Simulation summary

At the r2SCAN+rVV10 level, K2Dy2PaS6 (C2/m) shows an effective hole mass along a direction 4° from the a axis of 26 m_e and a hole mass along the b-axis of 44 m_e.
According to r2SCAN+U, PaCoPbO₅ (#15) has an effective hole mass along a direction 4° from the a axis of 1.8 m_e, a hole mass along the b-axis of 7.4 m_e and a hole effective mass mh* at 4° from the (001) normal of 8.7 m_e.
According to r2SCAN+U, MnP₂O₇ (#2) has a hole eff. mass (8° from c) of 2.6 m_e, a hole effective mass mh* at 26° to the [110] axis of 7.7 m_e and a hole effective mass mh* at 30° to the [11̄0] axis of 8.9 m_e.
According to r2SCAN+U, Ni₂Sr₃O₅ (#71) has a hole mass along the b-axis of 1.0 m_e and an a-axis hole effective mass of 5.1 m_e.